Calculated properties

With RPBE on r2SCAN+rVV10 geometries, we obtain for a short-circuited W(110)/Hf0.5Zr0.5O2(001)/W(110) capacitor with a polar Pca2_1 film (8 cation planes thick, ordered alloy, bcc W strained to fit the film, abrupt single-domain model, polarization counted from cubic fluorite, with Sc in place of all the outermost cations and 1/2 O removed for each outermost cation at its top interface, at the bottom electrode) (remark: the same calculation in r2SCAN+rVV10 missed its lab check; includes any change in the interface's bonding) a change in electron Schottky barrier height on polarization reversal (P away from minus toward the electrode) of -0.60 eV. Calculations on (001)-oriented polar orthorhombic Hf0.5Zr0.5O2 (space group Pca2_1) between short-circuited titanium-terminated TiN(111) electrodes (8 cation planes thick, ordered alloy, rock-salt TiN strained to fit the film, abrupt single-domain model, polarization counted from cubic fluorite, with La in place of all the outermost cations and 1/2 O removed for each outermost cation at its top interface, at the top electrode) with PBEsol on r2SCAN+rVV10 geometries (remark: the same calculation in r2SCAN+rVV10 missed its lab check; sensitive to spin; includes any change in the interface's bonding) yield a change in electron Schottky barrier height on polarization reversal (P away from minus toward the electrode) of 0.74 eV.